Computed values

## solid Zr(thd)3(NO3), molecular lattice, sp. gr. P-1, primitive-cell Z = 2, hypothetical packing borrowed from the Hf congener, ordered version of a disordered structure
rev-vdW-DF2 results
mean Zr–O bond distance: 2.204 angstrom
shortest intermolecular oxygen–hydrogen contact distance: 2.47 angstrom
shortest intermolecular carbon–hydrogen contact distance: 2.81 angstrom
shortest nonbonded C...C distance between molecules: 3.38 angstrom
shortest intermolecular zirconium–carbon contact distance: 4.31 angstrom